Computed values

Compound & System & Method & Remark & Segregation energy from a substitutional site in bulk Mo (negative if bound) [eV] \\
\hline
Pd at the Σ5 (310)[001] symmetric tilt grain boundary in bcc Mo & substituting on the most open Mo site, one solute atom per 0.78 nm² & DFT-r2SCAN & this method missed its lab check & -0.82 \\